First-principles data

Compound & Space group & System & Method & Result \\
\hline
Ga$_5$AlP$_3$Sb$_3$ & Pmm2 & neutral gallium-site vacancy ($\mathrm{V_{Ga}}$) (site 4 of 5), periodic cell with 24 atoms & r2SCAN & average displacement of first-nearest-neighbor atoms away from the defect site 0.034 Å; largest displacement of a host atom 0.144 Å \\
φ-AgIn$_2$ & I4/mcm & substitutional beryllium impurity at the indium site ($\mathrm{Be_{In}}$), on 1 of 16 sublattice sites & PET-OMAD-S (machine-learned potential) & energy of substitution 1.3 eV \\